| Formula | Symmetry | Case | Functional | Remark | Result |
|---|---|---|---|---|---|
| indium gallium oxide (amorphous, 1 In per 1 Ga) | - | O atom (bonded to 3 In and 1 Ga at 1.85 to 2.40 Å), pristine structure from quench run 4 | LAK on r2SCAN geometries | such values missed their lab check; a learned potential made the glass | nuclear quadrupole coupling constant C_Q of ¹⁷O 2.85 MHz |
| stack of SiO2 on 3C-SiC(001) | - | int. 1 | TASK | one small model of the interface; the same calculation in HSE06 missed its lab check | valence band offset (VBM of 3C-SiC less that of amorphous SiO2) 1.98 eV; conduction band offset (CBM of amorphous SiO2 less that of 3C-SiC) 4.53 eV |
| gaseous CMe4 | - | name: neopentane | r2SCAN-D4//ωB97X-D3(BJ) | this method's mean absolute error is over its lab check's limit | IE_v 10.67 eV |
| a-InGaZnO$_4$ (cooling rate 3 K/ps) | - | In atom (bonded to 5 O; 2.57 Å from the defect) at an O vacancy holding two H (charge +2; as one H on metal and a hydroxyl; the missing O was bonded to 3 In and 1 Zn; nearest metals In at 2.1 Å, In at 2.1 Å, In at 2.6 Å, Zn at 2.7 Å and Ga at 3.2 Å) | r²SCAN | not checked against measurements; a learned potential made the glass; without the cell's charged background, about 0.2 eV higher per unit of positive charge; with the core hole its sign may differ | initial-state chemical shift of the In 1s binding energy from its mean in the defect-free film 0.41 eV; initial-state chemical shift of the In 1s XPS binding energy from the same atom's defect-free value 0.43 eV |
| Ag_4 supported on the 0.25 ML (2×2) phase of hcp-bound O on Ru(0001) | - | lowest-energy geometry found, no chemical reaction with the support | r2SCAN+rVV10 | this method missed its lab check; the slab's magnetism may be an artefact | E$_b$/n relative to isolated adatoms (positive = attractive) 0.17 eV; energy required to detach a single atom from the cluster onto the bare surface as an isolated adatom 0.09 eV; formation energy per atom with respect to bulk metal 0.42 eV; cluster binding energy per atom with respect to atoms in vacuum (> 0 if bound) 2.75 eV; energy to split into supported clusters of 2 and 2 atoms 0.34 eV |
| amorphous SiO2 with 4.1 OH per nm² | - | reaction O-H* + Hf(OiPr)4 → O-Hf(OiPr)3* + iPrOH (Hf(OiPr)4 = tetraisopropoxohafnium) at a full inhibitor layer of (dimethylamino)trimethylsilane (bound by SiMe3(NMe2) + H* → SiC3H9* + C2H7N; 2.8 per nm²), 1.45 nm² cell | r2SCAN+rVV10 | one patch of a glass that a learned potential made; the slab has a lower form | Bader partial charge on the reacting H atom in the transition-state structure 0.64 e; Bader partial charge on the reacting Hf atom in the transition-state structure 2.66 e |
| clean Si-Co-Si trilayer-terminated CoSi$_2$(111) | - | surface Si atom (bonded to 3 Co, and to N of the adsorbate; 0.2 Å above the adsorbate-free surface's top heavy atom) beside intact adsorbed Ta(NMe2)5, surface coverage 0.91 nm⁻² | r2SCAN+rVV10 | at best metastable, as a reacted form is lower | distance from Si to its nearest bonded Co neighbour 2.30 angstrom; length of the longest silicon–cobalt bond 2.37 angstrom; surface–adsorbate Si–N bond length 1.95 angstrom |
| (2×1)-reconstructed Si(100) surface with each dimer atom capped by one F | - | C atom (in C2H4O2; bonded to 2 O and C, and to Si of the surface) of reacted acetic acid (inserted into a surface Si-Si bond), surface coverage 0.85 nm⁻² | HSE06 ΔSCF on r2SCAN+rVV10 geometries | other products may be lower | C 1s BE (vs. E$_{vac}$ of the adsorbate-free surface, one-point calibration to experiment) 293.60 eV |
| isolated system of one neutral rhodium atom and one neutral hafnium atom | - | collision: head-on, energy: CM frame, electronic state: lowest found | scalar-relativistic CCSD(T) | not checked against measurements; lacks spin-orbit coupling, which matters here | r$_{min}$(E = 1 eV) 1.657 angstrom; r$_{min}$(E = 3 eV) 1.616 angstrom; r$_{min}$(E = 10 eV) 1.515 angstrom; r$_{min}$(E = 30 eV) 1.362 angstrom |
| amorphous In-Zn oxide (In:Zn = 1:3) | - | O atom (bonded to 1 In and 3 Zn; 3.68 Å from the defect) at interstitial H (charge +1; as a hydroxyl; nearest metals Zn at 2.4 Å, Zn at 2.4 Å, Zn at 2.5 Å, Zn at 2.9 Å and Zn at 2.9 Å) | LAK on r2SCAN geometries | such values missed their lab check; a learned potential made the glass | nuclear quadrupole coupling constant C_Q of ¹⁷O -1.80 MHz |
| bare (110)-oriented molybdenum surface | - | C atom (bonded to 2 H, C and Al, and to Mo of the surface; one of 3 alike) of intact adsorbed AlEt3, surface coverage 0.89 nm⁻² | r2SCAN ΔSCF on r2SCAN+rVV10 geometries | not checked against measurements; at best metastable, as a reacted form is lower | core-level C 1s binding-energy shift (relative to C bonded to 2 H, C and Al in gaseous AlEt3, after adding the adsorbate-free surface's work function) -1.15 eV; initial-state part of the C 1s shift (relative to C bonded to 2 H, C and Al in gaseous AlEt3, after adding the adsorbate-free surface's work function) 1.64 eV; final-state (screening) part of the C 1s shift (relative to C bonded to 2 H, C and Al in gaseous AlEt3, after adding the adsorbate-free surface's work function) -2.79 eV |
| isolated system of one neutral technetium atom and one neutral tin atom | - | lowest state found, referenced to the free atoms | scalar-relativistic LDA | not checked against measurements | pair interaction energy at an interatomic distance of 0.35 Å 8413.2 eV; pair interaction energy at an interatomic distance of 0.4 Å 5768.3 eV; pair interaction energy at an interatomic distance of 0.45 Å 4134.1 eV; pair interaction energy at an interatomic distance of 0.5 Å 3066.9 eV; pair interaction energy at an interatomic distance of 0.6 Å 1755.0 eV; pair interaction energy at an interatomic distance of 0.7 Å 1009.8 eV |
| isolated system of one neutral gallium atom and one neutral technetium atom | - | collision treated classically, repulsive wall only, lowest state found, as a function of relative translational energy | scalar-relativistic CCSD(T) | not checked against measurements | cross section for momentum transfer at an energy of 100 eV 4.25 Å²; cross section for momentum transfer at an energy of 300 eV 2.64 Å²; cross section for momentum transfer at an energy of 1000 eV 1.44 Å²; cross section for momentum transfer at an energy of 3000 eV 0.785 Å² |
| tetragonal (P42/nmc) HfO2 | - | clamped to the polar phase's (001) plane at +1% biaxial strain, in its own lowest orientation | r2SCAN+rVV10 | - | mean Bader net atomic charge on hafnium 2.74 e; mean Bader net atomic charge on oxygen -1.37 e |
| surface reaction SiF_ads + H_ads → HF_ads + Si_ads on W(110) | - | - | harmonic transition-state theory on optB88-vdW//rev-vdW-DF2 | the same calculation in rev-vdW-DF2 missed its lab check on barriers; a lower path, on which other bonds change too, may exist | lg(k$_f$/s⁻¹) at 200 °C, site-normalised, unit coverages -13.7; lg(k$_f$/s⁻¹) at 300 °C, site-normalised, unit coverages -8.9; lg(k$_f$/s⁻¹) at 400 °C, site-normalised, unit coverages -5.6; log10 of the reverse reaction rate per site in s⁻¹ at unit coverages and 300 °C 7.2 |
| ZnO | - | Zn vacancy, direction-averaged, q = -2, n$_{def}$ = 1e20 cm⁻³, carrier-phonon scattering not included | HSE06 (partly with r2SCAN force constants) + T-matrix and Boltzmann transport | the same calculation in r2SCAN missed its lab check on dopants that give free carriers; the defect's scattering is probably a little low; a lower structure may have been missed; this charge state may not be the stable one; rough, as an atom is too loosely held to be harmonic | phonon thermal conductivity k$_{ph}$ at 300 K for a Casimir length of 20 nm 7.97 W/mK; phonon thermal conductivity k$_{ph}$ at 300 K for a Casimir length of 100 nm 12.8 W/mK; phonon thermal conductivity k$_{ph}$ at 300 K for a Casimir length of 1000 nm 18.4 W/mK |
| 4H-SiC | #186 | $\mathrm{Mn_{Si}}$ center, 4H polytype, charge -2, spin 5/2, on the hexagonal site of Si, about C3v symmetry, nucleus: C with 3 Si at 1.81 to 1.82 Å and 1 Mn at 2.07 Å, 2.07 Å from the atom with the most spin | HSE | - | ¹³C isotropic hyperfine parameter a$_{iso}$ -5.00 MHz; axial component b of the carbon-13 hyperfine tensor (A∥ = a + 2b) 0.94 MHz; spin density integrated over the atom's Voronoi cell 0.034 electrons; site-projected net spin of s character (PAW sphere) -0.004 electrons; l = 1 component of the spin population in the atom's PAW sphere -0.012 electrons |
| surface reaction Co(cyclo[CCHCHCHCH])(ads) → Co(ads) + cyclo[CCHCHCHCH](ads) on CoAl(110) (Al/Co termination) | - | - | RPBE//rev-vdW-DF2 | this method puts whole depositions too far uphill; may include the slab's own magnetism; the program warned about an electronic state | reaction energy relative to isolated adsorbed species, without coadsorbate interactions 0.69 eV |
| one strontium atom on an unsupported 1H-TaS$_2$ monolayer with a pair of sulfur vacancies stacked directly above one another in the two faces | - | adatom at its binding site | rev-vdW-DF2 | the same calculation in r2SCAN+rVV10 missed its lab check | vertical distance from the sheet midplane 2.89 angstrom |
| gas-phase dissociation Te(NMe2)(OH) → Te(OH) + NMe2 | - | - | CCSD(T)//ωB97X-D3(BJ) | not checked against measurements | BDE at 0 K 2.05 eV |
| amorphous mixed oxide of indium, gallium and zinc in the atomic proportions 10:1:1 | - | O atom (bonded to 4 In; 3.18 Å from the defect) at interstitial H (charge -1; as a hydroxyl; nearest metals In at 2.4 Å, In at 2.5 Å, In at 2.6 Å, In at 2.9 Å and In at 3.1 Å) | HSE06 on r2SCAN geometries | such values missed their lab check; a learned potential made the glass; it may ionize in a larger cell; metals trap two of the electrons, and in HSE06 such forms are almost never as stable as charge +1 | nuclear quadrupole coupling constant C_Q of ¹⁷O 2.40 MHz |
| CsCl-type RuSi(110) carrying a lone N adsorbate in every surface cell | - | surface cell area 96 Å² | r2SCAN + Boltzmann transport | this method missed its lab check on pure metals; a wider cell would probably scatter more | 1 − p, with p the Fuchs specularity parameter (0 for specular reflection) 0.449; one surface's contribution to (ρ − ρ$_0$)d in a thick film, averaged over all current directions 14.73 μΩ cm nm; one surface's contribution to (ρ − ρ$_0$)d in a thick film with current along [001] 10.00 μΩ cm nm; one surface's contribution to (ρ − ρ$_0$)d in a thick film with current along [1$\bar{1}$0] 19.64 μΩ cm nm; diffuse-scattering cross-section of a single defect 16.8 Å²; increase in ρt over the clean surface, normalized to 1 defect per nm² 5.50 μΩ cm nm |
| NO + bare TiN(111) (Ti-terminated) system | - | intact molecule, surface coverage 1.08 nm^-2 | rev-vdW-DF2 | the same calculation in r2SCAN+rVV10 missed its lab check | electronic adsorption energy ΔE$_{ads}$, exothermic negative -5.45 eV |
| CHCHCC adsorbed on IrAl(110) exposing both Al and Ir atoms | - | - | r2SCAN+rVV10//rev-vdW-DF2 | the same calculation in rev-vdW-DF2 missed its lab check | ΔE$_{form}$ (ref. CH$_4$(g) and H$_2$(g)) 5.89 eV |